DFT results

| Compound | Space group | Theory | Result |
|---|---|---|---|
| Ir<sub>2</sub>Al<sub>8</sub>Si | C2/m | DFT-r2SCAN | electric field gradient V<sub>zz</sub> at Ir -7.52 ×10²¹ V/m²; asymmetry parameter of the electric field gradient at Ir 0.59; Ir NQCC (absolute value) 148 MHz; highest pure quadrupole resonance frequency of iridium 78.4 MHz |
| La<sub>3</sub>Au<sub>2</sub>Zn<sub>2</sub>Si<sub>4</sub> | Immm | DFT-r2SCAN | electric field gradient V<sub>zz</sub> at Au 31.4 ×10²¹ V/m²; asymmetry parameter of the electric field gradient at Au 0.20; Au NQCC (absolute value) 415 MHz; highest pure quadrupole resonance frequency of gold 209 MHz |
| LaPdAuAl<sub>2</sub> | P4/nmm | DFT-r2SCAN | electric field gradient V<sub>zz</sub> at Au 6.03 ×10²¹ V/m²; asymmetry parameter of the electric field gradient at Au 0.00; Au NQCC (absolute value) 79.7 MHz; highest pure quadrupole resonance frequency of gold 39.9 MHz |
| Fr<sub>2</sub>PtSb | Amm2 | r²SCAN+rVV10 | electric field gradient V<sub>zz</sub> at Pt -33.5 ×10²¹ V/m²; asymmetry parameter of the electric field gradient at Pt 0.03 |
| Mg<sub>3</sub>FePt<sub>4</sub> | P4/mmm | DFT-r2SCAN | electric field gradient V<sub>zz</sub> at Fe 0.34 ×10²¹ V/m² |
| AgAuSbTe<sub>3</sub> | P2<sub>1</sub>/m | r²SCAN+rVV10 | electric field gradient V<sub>zz</sub> at Au -25.1 ×10²¹ V/m²; asymmetry parameter of the electric field gradient at Au 0.90; Au NQCC (absolute value) 332 MHz; highest pure quadrupole resonance frequency of gold 187 MHz |
| Pd<sub>2</sub>PtSi | Fmmm | DFT-r2SCAN | electric field gradient V<sub>zz</sub> at Pt -15.6 ×10²¹ V/m²; asymmetry parameter of the electric field gradient at Pt 0.85 |
| Ba<sub>6</sub>PtAu<sub>2</sub>O | P2<sub>1</sub>/c | DFT-r2SCAN | electric field gradient V<sub>zz</sub> at Au 9.40 ×10²¹ V/m²; asymmetry parameter of the electric field gradient at Au 0.35; Au NQCC (absolute value) 124 MHz; highest pure quadrupole resonance frequency of gold 63.4 MHz |
| CaAu<sub>2</sub>Zn<sub>3</sub> | P6/mmm | DFT-r2SCAN | electric field gradient V<sub>zz</sub> at Au 17.7 ×10²¹ V/m²; asymmetry parameter of the electric field gradient at Au 0.24; Au NQCC (absolute value) 234 MHz; highest pure quadrupole resonance frequency of gold 118 MHz |
| CsHgI<sub>3</sub> | C2/m | r²SCAN+rVV10 | electric field gradient V<sub>zz</sub> at Hg -16.1 ×10²¹ V/m²; asymmetry parameter of the electric field gradient at Hg 0.88 |
| Ba<sub>4</sub>Pt<sub>2</sub>Ag<sub>5</sub> | P2/m | DFT-r2SCAN | electric field gradient V<sub>zz</sub> at Pt 26.7 ×10²¹ V/m²; asymmetry parameter of the electric field gradient at Pt 0.31 |
| Mg₂Pd₄AuTe | R3̄m, #166 | DFT-r2SCAN | electric field gradient V<sub>zz</sub> at Au 2.28 ×10²¹ V/m²; asymmetry parameter of the electric field gradient at Au 0.00; Au NQCC (absolute value) 30.2 MHz; highest pure quadrupole resonance frequency of gold 15.1 MHz |
| Cs<sub>2</sub>HgPu<sub>3</sub>O<sub>12</sub> | P-1 | r²SCAN+U | electric field gradient V<sub>zz</sub> at Hg -56.0 ×10²¹ V/m²; asymmetry parameter of the electric field gradient at Hg 0.05 |
| LaMgPt<sub>2</sub>Al | I-4m2 | DFT-r2SCAN | electric field gradient V<sub>zz</sub> at Pt -21.2 ×10²¹ V/m²; asymmetry parameter of the electric field gradient at Pt 0.97 |
| Y2Au2Al3 | C2/m | DFT-r2SCAN | electric field gradient V<sub>zz</sub> at Au 19.4 ×10²¹ V/m²; asymmetry parameter of the electric field gradient at Au 0.48; Au NQCC (absolute value) 256 MHz; highest pure quadrupole resonance frequency of gold 133 MHz |
| Zr<sub>3</sub>NiIr<sub>2</sub>Zn<sub>2</sub>Ga | Amm2 | DFT-r2SCAN | electric field gradient V<sub>zz</sub> at Ir 33.6 ×10²¹ V/m²; asymmetry parameter of the electric field gradient at Ir 0.09 |
| NbRuPdPt | Pmmm | DFT-r2SCAN | electric field gradient V<sub>zz</sub> at Pt 7.25 ×10²¹ V/m²; asymmetry parameter of the electric field gradient at Pt 0.41 |
| Ba<sub>2</sub>RhIr<sub>3</sub>Sb<sub>4</sub> | P-4m2 | DFT-r2SCAN | electric field gradient V<sub>zz</sub> at Rh -1.99 ×10²¹ V/m² |
| Sc<sub>6</sub>IrAs<sub>2</sub> | P-62m | DFT-r2SCAN | electric field gradient V<sub>zz</sub> at Ir 20.9 ×10²¹ V/m²; asymmetry parameter of the electric field gradient at Ir 0.00; Ir NQCC (absolute value) 413 MHz; highest pure quadrupole resonance frequency of iridium 206 MHz |
| Fr<sub>4</sub>OsO<sub>4</sub> | I4/m | r²SCAN+rVV10 | electric field gradient V<sub>zz</sub> at Os 29.9 ×10²¹ V/m²; asymmetry parameter of the electric field gradient at Os 0.00; Os NQCC (absolute value) 621 MHz; highest pure quadrupole resonance frequency of osmium 310 MHz |
| TbPtGe2 | Immm | DFT-r2SCAN | electric field gradient V<sub>zz</sub> at Pt 6.74 ×10²¹ V/m²; asymmetry parameter of the electric field gradient at Pt 0.90 |
| Au6InO8Cl | Fm-3m | DFT-r2SCAN | electric field gradient V<sub>zz</sub> at Au 14.4 ×10²¹ V/m²; asymmetry parameter of the electric field gradient at Au 0.49; Au NQCC (absolute value) 190 MHz; highest pure quadrupole resonance frequency of gold 98.6 MHz |
| Rh<sub>6</sub>PdPt | C2/m | DFT-r2SCAN | electric field gradient V<sub>zz</sub> at Pt -2.30 ×10²¹ V/m²; asymmetry parameter of the electric field gradient at Pt 0.36 |
| Sr<sub>5</sub>Pd<sub>2</sub>Au | I4/mcm | DFT-r2SCAN | electric field gradient V<sub>zz</sub> at Au -16.2 ×10²¹ V/m²; asymmetry parameter of the electric field gradient at Au 0.00 |
| IrS<sub>4</sub> | P2<sub>1</sub>/c | r²SCAN+rVV10 | electric field gradient V<sub>zz</sub> at Ir -11.5 ×10²¹ V/m²; asymmetry parameter of the electric field gradient at Ir 0.70; Ir NQCC (absolute value) 227 MHz; highest pure quadrupole resonance frequency of iridium 123 MHz |
| KIrV<sub>2</sub>O<sub>8</sub> | C2/m | DFT-r2SCAN | electric field gradient V<sub>zz</sub> at Ir -11.9 ×10²¹ V/m²; asymmetry parameter of the electric field gradient at Ir 0.66 |
| La<sub>3</sub>AgAu | Cmcm | DFT-r2SCAN | electric field gradient V<sub>zz</sub> at Au -3.33 ×10²¹ V/m²; asymmetry parameter of the electric field gradient at Au 0.23; Au NQCC (absolute value) 44.1 MHz; highest pure quadrupole resonance frequency of gold 22.2 MHz |
| BaAuSi | P-6m2 | DFT-r2SCAN | electric field gradient V<sub>zz</sub> at Au 29.5 ×10²¹ V/m²; asymmetry parameter of the electric field gradient at Au 0.00 |
| MgOsO<sub>4</sub> | Cmmm | DFT-r2SCAN | electric field gradient V<sub>zz</sub> at Os -8.78 ×10²¹ V/m²; asymmetry parameter of the electric field gradient at Os 0.22 |
| Cs2Hg2CrBr4 | I4/mmm | r²SCAN+rVV10 | electric field gradient V<sub>zz</sub> at Hg -12.6 ×10²¹ V/m²; asymmetry parameter of the electric field gradient at Hg 0.00 |
| Ba3Au2Ga2 | Immm | DFT-r2SCAN | electric field gradient V<sub>zz</sub> at Au -29.1 ×10²¹ V/m²; asymmetry parameter of the electric field gradient at Au 0.40; Au NQCC (absolute value) 385 MHz; highest pure quadrupole resonance frequency of gold 198 MHz |
| IrP4 | P21/c | DFT-r2SCAN | electric field gradient V<sub>zz</sub> at Ir 13.7 ×10²¹ V/m²; asymmetry parameter of the electric field gradient at Ir 0.60; Ir NQCC (absolute value) 270 MHz; highest pure quadrupole resonance frequency of iridium 143 MHz |